DFT results

At the r²SCAN level, Ag2HgSiTe4 (I-42m, No. 121) shows a B_0 of 44 GPa.
At the MACE-MPA-0 (machine-learned potential) level, Pd2NiAg2Cu7 (Pmm2, No. 25) shows a B_0 of 130 GPa.
Experiment gives Sn (Fd-3m) a bulk modulus of 42.6 GPa (α (diamond cubic)). According to rev-vdW-DF2, gray tin (tin) has a B_0 of 38 GPa.
According to PBEsol, Cs2CdPbH6 (Fm-3m) has a B_0 of 32 GPa.
According to PBE, LiScSTe (Pmm2, No. 25) has a B_0 of 50 GPa.
According to PET-OMat-S (machine-learned potential), Hf2Ti3CN4 (C2/m) has a B_0 of 250 GPa.
According to PET-OMat-S (machine-learned potential), ordered Ge0.5Sn2.5N4 (I-4, No. 82) has a B_0 of 90 GPa.
At the PBEsol level, beta-MgPd3 (Pm-3m) shows a B_0 of 152 GPa.
At the r²SCAN level, Zr4CN3 (Pm-3m, No. 221) shows a B_0 of 257 GPa.
Experiment gives ZrSiO4 (zircon, I41/amd) a bulk modulus of 227 GPa (single crystal, 298 K, assumed K' of 6.5; data considered anomalous, high-pressure X-ray diffraction). According to r²SCAN, ZrSiO4 (zirconium orthosilicate) (F-43m, No. 216) has a B_0 of 110 GPa.
As measured, S (Fddd) has a bulk modulus of 7.8 GPa (298 K). At the PBE level, S (sulphur) (P3_121, No. 152) shows a B_0 of 6 GPa.
At the PET-OMat-S (machine-learned potential) level, KIn2CAs (P4mm) shows a B_0 of 28 GPa.